{"compound": "4H-SiC", "system": "substitutional niobium impurity at the silicon site, 4H polytype, charge -1, spin 1, on the quasi-cubic site of Si, about C3v symmetry, nucleus: Si with 4 C at 1.88 to 1.90 Å, 4.52 Å from the atom with the most spin, mean of 3 alike", "method": "DD-PBE0 on HSE06 geometries", "remark": "the isotropic part lacks core polarization", "Si-29 contact hyperfine constant [MHz]": -2.95, "anisotropic ²⁹Si hyperfine constant b (A∥ = a + 2b) [MHz]": -0.12}
{"compound": "oxidative addition of CH₃CH₂I to Rh(C₂H₄)₂(acac) in the gas phase, giving Rh(C₂H₄)₂(C₂H₅)(acac)I", "system": "acac: acetylacetonate", "method": "transition-state theory with Eckart tunneling on PW6B95-D3(BJ)//ωB97X-D3(BJ)", "remark": "the same calculation in ωB97M-V missed its lab check on rates; may be far slower at low pressure; backside and radical paths weren't searched", "log10 k_HPL at 100 °C (k in cm³/molecule/s)": -33.9, "log10 k_HPL at 200 °C (k in cm³/molecule/s)": -29.9, "log10 k_HPL at 300 °C (k in cm³/molecule/s)": -27.3, "log10 k_HPL at 400 °C (k in cm³/molecule/s)": -25.5}
{"compound": "TiC", "space_group": "Fm-3m", "system": "(210) surface, 15.5 Å slab, with a stepped cut in a cell of 4.33 × 9.68 Å, on one of the slab's two faces, for the Ti atom 1.03 Å below the outermost atom", "method": "r²SCAN", "remark": "may depend on the slab's thickness", "net Bader charge [e]": 1.75, "d_min(Ti-C) [Å]": 2.066}
{"compound": "a free-standing (011) film of 8 cation layers cut from non-polar orthorhombic (Pbcn) HfO2", "system": "indexed on a 4.9 × 5.7 × 5.2 Å cell, with 3 H2O taken up on each face per 38 Å² cell", "method": "r2SCAN+rVV10", "remark": "not checked against measurements", "⟨dM–OH⟩ for surface μ_2-OH [Å]": 2.14, "average net charge from Bader analysis of surface OH attached to 2 metal centers [e]": -0.69, "⟨dM–H₂O⟩ for 1-coordinate surface H₂O [Å]": 2.28, "mean Bader charge of surface μ_1-H₂O [e]": 0.01}
{"compound": "bixbyite-phase Y₂O₃(111) after hydroxylation, with 3.1 OH/nm² in bridging positions", "system": "Cl atom (in Cl3Ti; bonded to Ti, and to 2 Y of the surface; one of 2 alike) of the adsorbed product of the step O-H* + TiCl4 → O-TiCl3* + HCl, at a coverage of 0.52/nm²", "method": "PBEsol ΔSCF on r2SCAN+rVV10 geometries", "remark": "its lab check passed, but had no case like this; the product may have lower forms", "binding energy Eb of the chlorine 2p3/2 level with respect to the vacuum level of the surface without adsorbates (calibrated to one measured line) [eV]": 202.74}
{"compound": "clean Si(100)-p(2×2) buckled-dimer surface after addition of 5.1 HBr per nm²", "system": "recoil ejection of SiHBr from the surface, one run with SiHBr recoiling as a unit at an initial 10.37 eV along the outward normal, bound to the surface by 2 Si–Si bonds, its Si starting 2.12 Å below the uppermost atom, 1.18 nm² supercell at 0 K", "method": "r2SCAN molecular dynamics", "change in potential energy ΔU at t = 121.1 fs [eV]": 7.61, "change in potential energy ΔU at t = 147.5 fs [eV]": 6.96}
{"compound": "the reaction OH* → H* + O* on Rh(111) precovered with 9.9 O per nm²", "system": "1.01 nm² cell", "method": "harmonic transition-state theory on rev-vdW-DF2", "remark": "this method missed its lab check on clean surfaces' barriers; the layer rearranges into a higher form than its reference, and a lower one may exist; the search may have missed a lower arrangement of the layer", "log10 of the reverse rate constant in s⁻¹ at 300 °C, per site at unit coverages": 6.7}
{"compound": "the reaction Ir(C2H4)2(acac)* → Ir(CH3C(O)CC(CH3)O)(C2H4)2* + H* on Ir(111) precovered with 7.4 Si per nm²", "system": "1.61 nm² cell, acac: acetylacetonate", "method": "harmonic transition-state theory on optB88-vdW//rev-vdW-DF2", "remark": "the same calculation in rev-vdW-DF2 missed its lab check on clean surfaces' barriers; may be too fast, as any rise to the separated fragments isn't counted", "log10 kf(200 °C) in s⁻¹": -1.6, "log10 kf(300 °C) in s⁻¹": 0.9, "log10 kf(400 °C) in s⁻¹": 2.7, "log10 of the reaction probability per gas-surface collision at 300 °C": 0.0}
{"compound": "α-quartz SiO₂", "space_group": "No. 154", "system": "substitutional technetium impurity at the silicon site, total magnetic moment 3 μB for q = -2 and 4 μB for q = -3, metastable configuration at q = -2", "method": "HISS", "remark": "an unsure charge correction; this method missed its lab check", "ε(2-/3-) − Ev [eV]": 7.90, "Ec − ε(2-/3-) [eV]": 1.08}
{"compound": "O₃ on chlorinated α-Al₂O₃(0001) (5.1 nm⁻² terminal Cl, 5.1 nm⁻² bridging OH)", "system": "molecularly adsorbed at 0.73 per nm²", "method": "rev-vdW-DF2//r2SCAN+rVV10", "remark": "not checked against measurements", "adsorption energy (negative if bound) [eV]": -0.33}
{"compound": "pristine Ti(0001)", "system": "surface Ti atom (bonded to H and 9 Ti, and to S of the adsorbate; 0.1 Å below the adsorbate-free surface's top heavy atom) beside reacted EtSH (split into C2H5S (on Ti) and H (on Ti)), at a coverage of 0.84/nm²", "method": "r2SCAN on r2SCAN+rVV10 geometries", "remark": "other products may be lower", "Ti Bader charge (ground state) [e]": 0.34, "Bader charge of Ti with the core hole (hole charge included) [e]": -0.32}
{"compound": "[Co(C₆H₆NO₆)(H₂O)₂]- (solvent: water)", "system": "distorted octahedral, quartet, ligand bound by 1 amine N and 3 carboxyl O; ligand, in any protonation state: nitrilotriacetate", "method": "ωB97M-V/SMD//B3LYP-D4 with no outer waters", "q_IAO(Co) [e]": 1.38, "intrinsic atomic orbital charge on the nitrilotriacetate ligand [e]": -2.52, "mean IAO partial charge on the H₂O ligands [e]": 0.07, "IAO partial charge of the most positively charged hydrogen atom [e]": 0.433, "atomic spin population of cobalt": 2.76}
{"compound": "Si-H oxidation in Si(SiH₃)(OH)₂-H by H₂O₂ with F⁻ in water (Si cluster model)", "system": "3 extra explicit H2O, preassociated etchant at 1 mol/L, multistep oxidation", "method": "ωB97M-V/SMD//B3LYP-D4", "remark": "this method missed its lab check", "electronic energy change on forming the reactant complex from the isolated reactants [kJ/mol]": -54.8, "electronic energy change from the isolated reactants to the first TS (silicon–oxygen bond formation and 2 hydrogen transfers) [kJ/mol]": 50.5, "ΔE_elec of the intermediate (adduct) vs. separated reactants [kJ/mol]": -18.5, "Eel(product complex) − Eel(separated reactants) [kJ/mol]": -505.3}
{"compound": "diamond-cubic Ge", "space_group": "Fd-3m", "system": "interstitial O, in the lowest form on its migration path", "method": "GGA-PBEsol", "remark": "the same calculation in r2SCAN missed its lab check", "Ω_rel at q = 0 [Å³]": 13.2}
{"compound": "In₂O₃ (amorphous)", "system": "O atom (bonded to 3 In; to 4 In without the defect; 3.65 Å from the defect) at an O vacancy holding two H (charge +2; as one H on metal and a hydroxyl; the missing O was bonded to 4 In; nearest metals In at 2.0 Å, In at 2.3 Å, In at 2.4 Å, In at 2.9 Å and In at 4.0 Å)", "method": "r²SCAN", "remark": "such values missed their lab check; a learned potential made the glass; the sign means little, as η is near 1", "C_Q (e²qQ/h) of ¹⁷O [MHz]": -4.55, "EFG asymmetry parameter η": 0.99}
{"compound": "clean β-Si₃N₄(0001) surface", "system": "C atom (bonded to 3 H and N; one of 4 alike) of intact adsorbed SiMe2(NMe2)2, at a coverage of 0.67/nm²", "method": "PBEsol ΔSCF on r2SCAN+rVV10 geometries", "remark": "its lab check passed, but had no case like this; the surface is metastable, as it has a lower form; at best metastable, as a reacted form is lower", "binding energy Eb of the carbon 1s level with respect to the vacuum level of the surface without adsorbates (calibrated to one measured line) [eV]": 291.18}
{"compound": "La₂O₃ (0001) facet (hexagonal phase, hydroxylated with OH, rearranged) after an areal HF uptake of 6.7 nm⁻²", "system": "cell area 1.20 nm²", "method": "r2SCAN+rVV10", "remark": "a rebuilt layer, which a real surface needn't reach", "shift of the vacuum level from the unmodified surface, relative to the potential deep in the slab [eV]": 1.27}
{"compound": "pristine Ru(0001)", "system": "O atom (bonded to C, and to Ru of the surface; one of 2 alike) of intact adsorbed Co(CO)3(NO), at a coverage of 0.99/nm²", "method": "r2SCAN+rVV10", "remark": "partly dissociated, with a bond stretched by over 18%", "O–C bond length [Å]": 1.22, "oxygen–ruthenium bond distance to the surface [Å]": 2.24, "z − z(top heavy atom of the adsorbate-free surface) [Å]": 2.2}
{"compound": "amorphous In-Ga-Zn oxide (In:Ga:Zn = 5:1:3)", "system": "In atom (bonded to 6 O; 2.60 Å from the defect) at an O vacancy holding two H (charge +2; as one H on metal and a hydroxyl; the missing O was bonded to 2 In and 2 Zn; nearest metals In at 1.9 Å, Zn at 2.1 Å, Zn at 2.2 Å, In at 2.6 Å and Zn at 3.7 Å)", "method": "LAK on r2SCAN geometries", "remark": "such values missed their lab check, which had only other elements; a learned potential made the glass; the sign means little, as η is near 1", "QCC C_Q for In-115 [MHz]": 114}
{"compound": "oxidative addition of CH₃OH to Rh(hfac)(CO) in the gas phase, giving RhH(CH₃O)(hfac)(CO)", "system": "hfac: hexafluoroacetylacetonate", "method": "transition-state theory with Eckart tunneling on ωB97M-V//ωB97X-D3(BJ)", "remark": "this method missed its lab check on rates; may be far slower at low pressure", "log₁₀ reaction probability per collision (100 °C, high-pressure limit)": -7.9, "log₁₀ reaction probability per collision (200 °C, high-pressure limit)": -7.5, "log₁₀ reaction probability per collision (300 °C, high-pressure limit)": -7.1, "log₁₀ reaction probability per collision (400 °C, high-pressure limit)": -6.9}
{"compound": "isolated Os adatom on the bare TaC(100) surface", "method": "transition-state theory on RPBE with r2SCAN+rVV10's prefactor", "remark": "the same calculation in r2SCAN+rVV10 missed its lab check on barriers", "rate constant k_hop(25 °C) per path, easiest direction [s⁻¹]": 70000, "rate constant k_hop(100 °C) per path, easiest direction [s⁻¹]": 1.7e+06, "rate constant k_hop(250 °C) per path, easiest direction [s⁻¹]": 6.6e+07, "rate constant k_hop(400 °C) per path, easiest direction [s⁻¹]": 5e+08}
{"compound": "α-GaN", "system": "substitutional iron impurity at the gallium site paired with a substitutional phosphorus impurity at the nitrogen site, charge -1, Cs symmetry, atom: the defect's P, with 3 Ga and 1 Fe as neighbours", "method": "r²SCAN", "Einstein frequency along the stiffest axis (all other atoms fixed) [cm-1]": 432, "Einstein wavenumber along the intermediate principal axis (all other atoms fixed) [cm-1]": 425, "Einstein wavenumber along the softest principal axis (all other atoms fixed) [cm-1]": 409}
{"compound": "beta-Ga2O3", "space_group": "C2/m", "system": "In on Ga's site next to Mg on Ga's site, charge +1, spin 1, on the Ga site with 6 O at a mean 2.00 Å and the Ga site with 6 O at a mean 2.00 Å, about C1 symmetry, nucleus: Ga with 4 O at 1.81 to 1.91 Å, 3.65 Å from the atom with the most spin", "method": "HSE", "remark": "the isotropic part lacks core polarization", "smallest-magnitude principal value of the ⁶⁹Ga hyperfine tensor [MHz]": -37.6, "⁶⁹Ga principal hyperfine coupling constant (second largest in magnitude) [MHz]": -40.0, "largest-magnitude principal value of the ⁶⁹Ga hyperfine tensor [MHz]": -41.8}
{"compound": "Si/Ti-terminated Ti₅Si₃(0001) with one Ti atom 5.1 Å below the surface replaced by Mo", "method": "BEEF-vdW on rescaled rev-vdW-DF2 geometries", "remark": "the same calculation in rev-vdW-DF2 missed its lab check on pure metals", "substitution energy E_sub (Mo on the Ti site, elemental solid reference states) [eV]": 0.69}
{"compound": "amorphous indium zinc oxide with an atomic In:Zn ratio of 1:3", "system": "O atom (bonded to 1 In and 3 Zn; 3.44 Å from the defect) at an O vacancy (charge 0; the missing O was bonded to 4 Zn; nearest metals Zn at 1.6 Å, Zn at 1.8 Å, Zn at 1.9 Å, Zn at 2.1 Å and Zn at 3.5 Å)", "method": "HSE06 on r2SCAN geometries", "remark": "such values missed their lab check; a learned potential made the glass", "C_Q (e²qQ/h) of ¹⁷O [MHz]": -2.38}
{"compound": "Si(001)–Si₄O₅N₂ interface", "system": "Si atom (bonded to 4 Si at 2.31 to 2.35 Å; 2.8 Å from the defect's centre; 5.1 Å into the Si from the interface) at interstitial H (charge +1; 5.4 Å into the Si from the interface) in a stack", "method": "PBEsol ΔSCF on HSE06 geometries", "remark": "atoms' shifts narrowly missed their lab check; one small model of the interface; the frozen core made Si's shifts 12% too large in test molecules", "ΔBE(Si 2p) vs. the interior mean of defect-free Si [eV]": 0.22, "silicon 2p chemical shift excluding final-state screening, referred to the average photoemission line inside the Si without the defect [eV]": 0.21, "final-state shift ΔEFS(Si 2p) from the mean line inside defect-free Si [eV]": 0.01}
{"compound": "Er:Hf₀.₅Zr₀.₅O₂ in the antipolar Pbca phase, 6.25 cation% Er, with compensating V_O on 1.56% of O sites", "system": "+2% biaxial strain relative to the polar phase's (111) plane, lowest-energy orientation for this phase, one Hf₁₅Zr₁₅Er₂O₆₃ SQS cell", "method": "r2SCAN+rVV10", "remark": "not checked against measurements", "minimum pseudocubic lattice parameter [Å]": 5.078, "intermediate axis length of the pseudocubic unit cell [Å]": 5.132, "length of the longest pseudocubic cell edge [Å]": 5.288}
{"compound": "the reaction SiH(CH3)3* → Si(CH3)3* + H* on Mo(110) precovered with 10.7 F per nm²", "system": "1.12 nm² cell", "method": "harmonic transition-state theory on r2SCAN+rVV10//rev-vdW-DF2", "remark": "the same calculation in rev-vdW-DF2 missed its lab check on clean surfaces' barriers; the layer has a lower arrangement that the search missed; the layer rearranges into a higher form than its reference, and a lower one may exist; any barrier to entering the layer is left out; may be too fast, as any rise to the separated fragments isn't counted", "log10 γ (reaction probability per gas-phase collision with the surface, no blocking by the layer, 300 °C)": 0.0}
{"compound": "CuAl2", "space_group": "I4/mcm", "system": "randomly placed Ru atoms on Cu sites, 6.2 per 100 lattice sites, or 19% of the Cu sites", "method": "r2SCAN on PBEsol geometries", "density of states at the Fermi level [states/(eV atom)]": 0.36}
{"compound": "cassiterite (SnO₂)", "system": "substitutional gallium impurity at the tin site paired with a substitutional niobium impurity at the tin site, lowest formation energy configuration for each q", "method": "DD-r2SCAN", "remark": "not checked against measurements", "lowest principal elastic dipole moment at charge 0 (positive sign: defect expands the lattice) [eV]": -12.3, "middle principal value of the elastic dipole tensor Pij at q = 0 (positive = expands the crystal) [eV]": -10.8, "largest principal value of the elastic dipole tensor in charge state 0 (positive for lattice expansion) [eV]": -5.2}
{"compound": "F-43m ZnTe containing 5.6×10²⁰ cm⁻³ of Al_Zn defects (3.12% of Zn sites)", "system": "ordered neutral dopants, r2SCAN+rVV10 lattice parameters of the pristine host, spin-orbit coupling neglected", "method": "TASK on r2SCAN geometries", "remark": "not checked against measurements", "ΔE_VBM (doped minus undoped, host cores aligned) [eV]": -0.069, "retained spectral weight at the valence band maximum (VBM) [%]": 98, "aluminum character of the valence band edge [%]": 0.1, "ΔE_CBM (doped minus undoped, host cores aligned) [eV]": -0.094, "spectral weight PKm(k) of the conduction band edge state [%]": 95, "Al contribution to the conduction band minimum [%]": 3.9}
{"compound": "Ga1 Sb1", "space_group": "No. 216", "system": "struck Sb lattice atom, PKA coordinated by 4 Ga, 144-atom supercell, 0 K, recoil direction [1 0.08 0.09], 55° from the direction to a bonded neighbor, impact parameter 1.6 Å with the Ga atom 4.8 Å ahead, single trajectory, PKA energy 13.1 eV", "method": "r2SCAN molecular dynamics", "time of maximum potential energy [fs]": 206.1, "recoil atom displacement at peak potential energy [Å]": 3.74, "d_min(Ga–Ga) reached in the cell [Å]": 2.19, "d_min(Ga–Sb) reached in the cell [Å]": 2.28, "d_min(Sb–Sb) reached in the cell [Å]": 2.54}